{"formula": "skutterudite CeRu₄P₁₂", "case": "P(Ru)⁰, 34-atom cell", "xc": "GGA-PBEsol", "avg. 1NN radial relaxation around the defect (+ outward, − inward) [Å]": 0.080, "displacement d_max of the most displaced host atom [Å]": 0.126}
{"formula": "delta-lithium aluminate", "case": "V(Al)⁰, 40-atom cell", "xc": "r²SCAN", "avg. 1NN radial relaxation around the defect (+ outward, − inward) [Å]": 0.132, "displacement d_max of the most displaced host atom [Å]": 0.304}